First-principles data

formula & space group & system & theory & remark & result & measured \\
\hline
ordered Sr₀.₅Ca₀.₅MnBi₂ & P4mm & - & GGA-PBE & not the ground state; doubtful & density of states within about 0.2 eV of the Fermi level 0.688 states/eV per atom & - \\
Pd₅IrGeSi₂ & Amm2 & biaxially strained by -1.5% in the (010) plane & GGA-PBE & - & volume 15 Å³/atom & - \\
Na₆Sn₂S₇ & C2/c & biaxially strained by -2.25% in the (100) plane & GGA-PBE & - & longest distance from Sn to its first shell of neighbours 2.471 Å; strain normal to the (100) plane 3.592 % & - \\
CaMnN₂ & P6₃/mmc & (112̄0)-plane biaxial strain: +1.5%, cell clamped out of plane & GGA-PBE & - & net moment 0.7 μB/atom & - \\
Si₅C₃ & P4̄3m & - & GGA-PBE & - & volume 13 Å³/atom & - \\
HfGeSi2O8 & P2221 & - & LAK & doubtful: it includes the strain energy of another functional's geometry & energy of formation -2.7 eV/atom & - \\
ordered Hf₀.₄Zr₀.₂Ti₀.₄N & Imm2 & biaxially strained by +1.6% in the (100) plane & r²SCAN & - & longest distance from Ti to its first shell of neighbours 2.256 Å; strain normal to the (100) plane -0.968 % & - \\
Sn2ZrTiO6 & Pmm2 & +1% uniaxial strain along [001] & HSE03 & - & computed smallest direct gap 2.651 eV & - \\
Hf₃SSe₅ & R3 & - & SCAN & - & computed smallest direct gap 1.540 eV & - \\
Y₃ScRh₄ & Im3̄m & fixed Y₃ScCu₄ cell & GGA-PBE & - & density of states within about 0.2 eV of the Fermi level 0.495 states/eV per atom & - \\
CdZnSe2 & P63mc & -1.5% biaxial strain in the (0001) plane & PET-OMat-S (machine-learned potential) & - & energy relative to the unstrained cell 3.385 meV/atom; mean in-plane stress, positive in tension -1.372 GPa & - \\
rock-salt boron nitride & - & - & rev-vdW-DF2 & - & energy of formation 0.4 eV/atom & BN (h-BN (graphite-like hexagonal)): formation enthalpy = -250.6 kJ/mol, or -1.299 eV/atom (298 K, fluorine combustion calorimetry) \\
Cs2CuSbF6 & P4/mmm & at 2.5 GPa & AM05 & - & computed band gap 0.0 eV & - \\
ordered Si₀.₂₅Ge₀.₇₅ & P6̄m2 & - & HSE & - & computed smallest direct gap 0.863 eV & - \\
ordered Al₂Te₀.₅Se₀.₅P & Fmm2 & at a pressure of 6 GPa & GGA-PBE & - & density of states within about 0.2 eV of the Fermi level 0.338 states/eV per atom & - \\
GeSi₂ & C2/m & - & DFT-LDA & - & hole mass (harmonic mean over directions) 0.215 m_e & - \\
MgCdZnO₃ & Cm & +4.5% shear deformation between [010] and [001] & GGA-PBEsol & - & lowest optical phonon at the zone centre (negative if imaginary) 86.17 cm⁻¹ & - \\
2H-carborundum & - & - & PET-OMat-S (machine-learned potential) & - & lowest optical phonon at the zone centre (negative if imaginary) 259.3 cm⁻¹ & - \\
ordered Al₀.₅Ga₀.₅P₀.₂₅As₀.₇₅ & R3m & - & DFT-LDA & - & energy of formation -0.4 eV/atom & - \\
Ba₂CuTeO₆ & I4/mmm & biaxially strained by +2% in the (110) plane & GGA-PBEsol & - & largest spin moment on one atom 0.541 μB; energy relative to the unstrained cell 3.896 meV/atom; mean in-plane stress, positive in tension 2.573 GPa & - \\
Mn₃PtZn₄ & Cmmm & FM state & r²SCAN & - & density of states within about 0.4 eV of the Fermi level 0.487 states/eV per atom; spin polarisation near the Fermi level -37.70 %; largest spin moment on one atom 3.810 μB & - \\
PbGeS₂Se₂ & - & 2D slab & PBE+D3(BJ) & doubtful & work function 5.6 eV & - \\
FeAl₂F₉ & P3̄m1 & biaxially strained by +2% in the (0001) plane & GGA-PBE & - & computed band gap 1.9 eV & - \\
InAuPdSn & P3m1 & - & PET-MAD-S 1.6 (machine-learned potential) & - & elastic constant C44 44.29 GPa; Poisson's ratio (Hill average) 0.379 & - \\